At the r²SCAN+rVV10 level, the band of the bend of SiH bonded to three Si (4 modes per cell) at the reacting site after the step Cl* + H* → HCl(g) (at two bonded surface atoms (Si-Cl and Si-H)) on otherwise H-covered Si(110) (1.3 nm² cell) (remark: not checked against measurements; this method's intensities are noisy on Si and Ge, and weak ones by twofold or more; the product may have lower forms) shows an integrated IR absorption intensity per cell, polarised along the surface normal of 2.2 km/mol.

At the PBEsol level, the band of the rock of CH3 bonded to Si (the 2nd highest in wavenumber of 3 such; one mode per cell) at the reacting site after the step O-H* + SiMe3(NMe2) → O-SiMe2(NMe2)* + CH4 on OH-terminated amorphous SiO2 (4.1 OH nm⁻²) (1.5 nm² surface cell) (remark: not checked against measurements; one small patch, and a learned potential made the glass; the product may have lower forms) shows an integrated IR absorption intensity per cell, polarised along the surface normal of 13 km/mol.